DFT results

rhombohedral Al2Au2C3 [R3m, rhombohedral], at p = 4.5 GPa by r2SCAN+D4 => N(E) within ~0.2 eV of EF 0.373 states/eV per atom